RbScTe2 in P-3m1 | DFT-r2SCAN | mean electron effective mass 0.75 m_e
K3AlP2 in Ibam | DFT-r2SCAN | mean electron effective mass 0.25 m_e
Ca2AuN in R3m | DFT-r2SCAN | mean electron effective mass 0.18 m_e
RbSiH2 in C2 | DFT-r2SCAN | mean electron effective mass 0.49 m_e
ordered Cd0.4Zn0.6Se0.6Te0.2S0.2 in Cm | DFT-PBEsol | mean electron effective mass 0.08 m_e
In2Al5Sb7 in I-4m2 | DFT-r2SCAN (remark: doubtful) | mean electron effective mass 0.17 m_e
MgCdZnO3 in P3m1 | DFT-PBEsol | mean electron effective mass 0.16 m_e
ordered Mg0.25Zn0.75Se0.5S0.25Te0.25 in Pm | DFT (LDA) | mean electron effective mass 0.14 m_e
Cs2CaCd2Te4 in C2/m | DFT-HSE06 (remark: doubtful) | mean electron effective mass 0.25 m_e
Na2CdGeS4 in I-42m | DFT-PBEsol | mean electron effective mass 0.49 m_e
Be3Zn3S4Te2 in P3m1 | DFT-PBEsol | mean electron effective mass 0.22 m_e
ordered Rb0.5K0.5NbO3 in R3m | M11-L | mean electron effective mass 0.98 m_e
Li2LaGaO4 in I-42m | DFT-HSE06 | mean electron effective mass 0.48 m_e
Rb2BaMgSb2 in P-4m2 | optB88-vdW | mean electron effective mass 0.13 m_e
ordered Ba0.5Ca0.5Ag2S2 in C2/m | DFT-PBEsol | mean electron effective mass 0.15 m_e
Sr2AuP in R-3m | mTASK | mean electron effective mass 0.36 m_e